Simulation summary

With r2SCAN+rVV10, we obtain for an Al atom (in AlCl2; bonded to 2 Cl, and to 2 N of the surface) of the adsorbed product of the step N-H* + AlCl3 → N-AlCl2* + HCl on SiO2(101) (α-cristobalite, 4.9 NH2 nm⁻²) (at a coverage of 0.61/nm²) (remark: one of several forms of this termination; the surface is metastable, as it has a lower form; the product may have lower forms) a bond length Al-Cl of 2.14 Å, a shortest bond length Al-N (to the surface) of 1.81 Å, a longest bond length Al-N (to the surface) of 1.99 Å and a height above the adsorbate-free surface's top heavy atom of 0.8 Å.